When Cu6Au (R-3m) is calculated with r2SCAN, the total DOS at the Fermi energy calculated with SOC is 0.30 per eV per atom. We ran r2SCAN on CaBa2O2Cl2 (I4/mmm) and found that its electron effective mass m* is 0.54 m0. When Ag2Ca6N (P21/c) is calculated with r2SCAN, the ħω_p is 2.51 eV, the RMS Fermi velocity is 3.92 ×10⁵ m/s, the product of electrical resistivity ρ and carrier mean free path λ is 33.3 ×10⁻¹⁶ Ω m², the minimum unscreened plasma frequency is 2.35 eV, the maximum plasma energy ħω_p is 2.59 eV and the ρλ along the most favorable axis is 31.2 ×10⁻¹⁶ Ω m². When Ba4SrPa3O12 (Im-3m) is calculated with r2SCAN, the total DOS at the Fermi energy calculated with SOC is 0.67 per eV per atom.